First-principles data

With RPBE//rev-vdW-DF2, we obtain for the reaction MoO2I2* → MoOI2* + O* on Mo(321) precovered with 12.6 NH per nm² (1.11 nm² cell) (remark: the barrier may be too high, as the path starts above the reactants' lowest state; the layer rearranges into a higher form than its reference, and a lower one may exist) an ETS − E(gas-phase reactant) of -0.96 eV and a change in transition-state energy from the clean surface, with both energies relative to the gas of 3.76 eV.

With RPBE//rev-vdW-DF2, we obtain for the reaction Ru(hfac)2(CO)2* → Ru(CF3C(O)CC(CF3)O)(hfac)(CO)2* + H* on Ru(0001) precovered with 13.2 Al per nm² (1.59 nm² cell, hfac: hexafluoroacetylacetonate) (remark: the barrier may be too high, as the path starts above the reactants' lowest state; the surface itself rearranges; the layer rearranges into a higher form than its reference, and a lower one may exist; the search may have missed a lower arrangement of the layer) an ETS − E(gas-phase reactant) of 2.08 eV.